DFT results

## AlPtRhTi (I-4m2)
HSE results
DOS near EF (about ±0.2 eV): 0.125 states/eV per atom
Hill shear modulus: 98.58 GPa
E_Hill: 257.4 GPa
C11: 299.4 GPa
C12: 188.4 GPa
C13: 163.2 GPa

## Al4CuAg3 (P4/mmm)
GGA-PBEsol results
volume per atom: 15.5 Å^3/atom

## RuNbWTa (F-43m)
LDA results
volume per atom: 15.5 Å^3/atom

## Sb4O2S2TeSe (Cm)
rVV10 results
B0: 27 GPa

## Hg2Cd2SeTe3 (P3m1)
r2SCAN+rVV10 results
volume per atom: 33.2 Å^3/atom

## Al3In3As2N3Sb (Cm)
r²SCAN results
volume per atom: 19.2 Å^3/atom

## ordered Cd0.75Zn0.25Se (P-43m), under 10 GPa pressure
GGA-PBEsol results
remark: doubtful
mean electronic dielectric constant ε∞: 7.689
zero-frequency electronic refractive index (directional average): 2.773

## HfCu2Se3 (C2/m)
PET-OMat-S (machine-learned potential) results
B0: 47 GPa